hybrid DFT (HSE06) predicts that BiMg5Ga2 [I4/mmm] (remark: doubtful: it includes the strain energy of another functional's geometry) has a GaBi3–GaMg3 mixing energy (Pm-3m endmembers as reference) of -24.07 meV per atom. hybrid DFT (HSE06) gives ScNaS2 [R-3m] a calculated largest E_g near the Fermi energy of 2.740 eV and a calculated energy of the lowest unoccupied state relative to the highest occupied state of 2.740 eV. DFT (LDA) gives a P-for-As substitution in InAsS [P21/m] (1 out of 8) (remark: doubtful: it includes the strain energy of another functional's geometry) a substitution energy of 0.16 eV. DFT (r2SCAN) predicts that the (101) surface plane of MnKCl3 [P4/mbm] (t_film = 8.1 Å) (remark: not the ground state) has an E_vac − E_CBM of 3.33 eV. DFT (r2SCAN) gives a neutral vacancy on the Mg sublattice in SnCuAu4Mg2 [R-3m] (32-atom simulation cell) a mean radial shift ⟨Δr⟩ of the defect's first neighbours (negative if inward) of -0.092 Å and a displacement d_max of the most displaced host atom of 0.760 Å. hybrid DFT (HSE06) gives a Te-for-Sb substitution in GaRbSbH [P3m1] (1 out of 9) a calculated largest E_g near the Fermi energy of 1.157 eV and a calculated energy of the lowest unoccupied state relative to the highest occupied state of 0.000 eV. DFT (LDA) gives V2Zn2MgO8 [C2/m] an average volume per atom of 10.7 Å^3/atom. DFT (PBEsol) predicts that GaCoMo4Se5S3 [Cm] has an electronic density of states near the Fermi level (within about 0.4 eV) of 0.497 states/eV per atom, a spin polarisation of the electronic states near the Fermi level of -23.92 %, a largest local magnetic moment (spin contribution) of 0.712 Bohr magnetons and a Mo4CoGaS8–Mo4CoGaSe8 mixing energy (F-43m endmembers as reference) of 40.25 meV per atom. DFT (LDA) predicts that the neutral Si self-interstitial in La6SiP2S3 [C2/m] (36-atom supercell, elemental reference states) (remark: doubtful: it includes the strain energy of another functional's geometry) has an energy of formation of 0.95 eV. BLYP gives a neutral vacancy on the Cu sublattice in CuBa2F6 [Cmce] (36-atom simulation cell) a net μ_spin per cell of 3 Bohr magnetons and a largest local magnetic moment (spin contribution) of 0.889 Bohr magnetons. r²SCAN+D3(BJ) predicts that the (001) surface plane of Ca2SiO4 [C2/c] (t_film = 8.9 Å) has an ionisation energy of 6.79 eV. DFT (PBEsol) predicts that the (100) surface plane of RhTa [Pmma] (t_film = 6.8 Å) has a work function φ of 4.75 eV. DFT (r2SCAN) predicts that a neutral Cd vacancy (site 1 of 2) in Cd2SnGeAs4 [I-4] (32-atom cell, from the pure elements) (remark: doubtful) has an energy of formation of 2.37 eV. hybrid DFT (HSE06) gives NiPt4Fe5 [Pmmm] a magnetization M of 1.85 μB/atom. DFT (PBEsol) predicts that RhPtSi [F-43m] has an electronic density of states near the Fermi level (within about 0.4 eV) of 0.325 states/eV per atom. DFT (LDA) gives a neutral Zr vacancy in Hf2Zr2C3 [P-1] (28-atom cell) an electronic density of states near the Fermi level (within about 0.4 eV) of 0.399 states/eV per atom. DFT (PBEsol) predicts that a neutral Hf-on-Zr antisite in Hf2ZrCr2N5 [R-3m] (40-atom cell, from the pure elements) has an energy of formation of 0.13 eV. DFT (r2SCAN) predicts that Li substituting for Pd (site 3 of 3) in Ti4Pd5Zn [P4/mmm] (1 in 20) has an electronic density of states near the Fermi level (within about 0.4 eV) of 0.971 states/eV per atom. hybrid DFT (HSE06) predicts that InSrBa2 [P4mm] has an electronic density of states near the Fermi level (within about 0.4 eV) of 0.994 states/eV per atom. PET-OMAD-S (machine-learned potential) predicts that CdSnAs2 [P-4m2] has an average volume per atom of 28.0 Å^3/atom. HSE03 gives a neutral vacancy on the Sr sublattice (11-fold site) in Bi2ZnSr6 [P31m] (27-atom simulation cell) (remark: doubtful: the average over energy may be far from the value at the Fermi level itself, and can even change the other way) an electronic density of states near the Fermi level (within about 0.4 eV) of 0.348 states/eV per atom. hybrid DFT (HSE06) gives the neutral Rb self-interstitial in CdLiRb2F6 [Fm-3m] (40-atom supercell, elemental reference states) (remark: doubtful: it includes the strain energy of another functional's geometry) an energy of formation of -2.11 eV. DFT (LDA) predicts that the (110) surface of ScNi5Al4 [P4/mmm] (4.1 Å film) has a work function φ of 4.38 eV. N12 gives BaNiGe2 [P21/m] an electronic density of states near the Fermi level (within about 0.4 eV) of 0.616 states/eV per atom. DFT (LDA) gives Sc4SbTe2S2 [C2/m] (remark: doubtful: it includes the strain energy of another functional's geometry) a Sc4SbTe4–Sc4SbS4 mixing energy (C2/m endmembers as reference) of -0.099 meV per atom. DFT (r2SCAN) predicts that the (110) surface plane of Cs2Te3 [Cmc21] (t_film = 20.6 Å) has an E_vac − E_CBM of 3.18 eV. DFT (PBEsol) gives a Mo-for-vanadium substitution in Ni2VSi3 [P-4m2] (1 out of 4) an electronic density of states near the Fermi level (within about 0.4 eV) of 0.657 states/eV per atom. MACE-MPA-0 (machine-learned potential) gives Cu2MgSiTe2S2 [Pmn21] a transverse sound velocity v_t of the polycrystalline aggregate of 2.099 km/s and a Debye temperature derived from elastic moduli of 244.7 K. SevenNet-l3i5 (machine-learned potential) predicts that the (010) surface plane of β-YF3-type GdF3 (t_film = 3.5 Å) has a surface energy γ of 0.44 J m⁻². AM05 gives ScY2La3O6 [C2/m] (remark: doubtful: it includes the strain energy of another functional's geometry) a ΔH_f of -2.81 eV atom⁻¹. HISS gives a vanadium-for-W substitution in W2Ta [I4/mmm] (1 out of 18) an electronic density of states near the Fermi level (within about 0.4 eV) of 0.459 states/eV per atom. r²SCAN+rVV10 predicts that the (110) surface plane of Ga2GeTe [I-42d] (t_film = 12.6 Å) (remark: doubtful: it includes the strain energy of another functional's geometry) has a surface energy γ of 0.73 J m⁻².